crystal, space group, system, theory, valence band maximum below the vacuum level [eV]
InAlN2, Pna21, "(100) surface, 5.8 Å film", PBE+D3(BJ), 5.3